DFT results

- α-cristobalite SiO2(101) with 4.9 single silanols per nm², reaction O-H* + SiMe4 → O-SiMe3* + CH4 (first ligand exchange), 1.63 nm² cell: transition-state theory on rev-vdW-DF2//r2SCAN+rVV10 (remark: r2SCAN+rVV10 missed its lab check on barriers) log10 of the number of barrier crossings per second per free site from the gas at 1 Torr and 100 °C -17.1, log10 of the number of barrier crossings per second per free site from the gas at 1 Torr and 200 °C -13.3, log10 of the number of barrier crossings per second per free site from the gas at 1 Torr and 300 °C -10.8, log10 of the number of barrier crossings per second per free site from the gas at 1 Torr and 400 °C -9.0, common logarithm of the rate coefficient in s⁻¹ for reaction from the adsorbed state at T = 100 °C -11.2, common logarithm of the rate coefficient in s⁻¹ for reaction from the adsorbed state at T = 200 °C -6.4